DFT results

## AgBC<sub>4</sub>N<sub>4</sub> (silver tetracyanoborate) [P-43m, no. 215], Ag-site Lu, substituted fraction x = 1/4
vdW-DF2 results
remark: doubtful: differences from other cells or methods may come from unequal k-meshes, smearings or other settings
largest spin moment on one atom: 0.420 μB

## Mn2SCl2 [C2/m]
DFT (r2SCAN) results
largest spin moment on one atom: 4.464 μB

## MoGe<sub>11</sub>N<sub>16</sub> [P2/m, no. 10]
DFT (PBEsol) results
remark: doubtful: the moment doesn't fit the electron count, so bands are partly filled on this k-mesh
largest spin moment on one atom: 0.985 μB

## CdCl2-type cobalt(II) chloride [R-3m, no. 166], two-dimensional (2D) nanosheet, 3-layer
mTASK results
largest spin moment on one atom: 2.747 μB

## VO3 [C2/m]
r²SCAN+D3(BJ) results
largest spin moment on one atom: 0.824 μB

## KBaVF<sub>6</sub> [P3m1, no. 156]
DFT (PBEsol) results
largest spin moment on one atom: 1.585 μB

## Ga<sub>2</sub>B<sub>4</sub>As<sub>3</sub>Sb<sub>3</sub> [P3m1, no. 156], neutral As on the B site (site 2 of 4), calculated in a cell of 36 atoms
r²SCANh results
largest spin moment on one atom: 0.000 μB

## BaIrPtS5O [P1]
DFT (r2SCAN) results
largest spin moment on one atom: 0.310 μB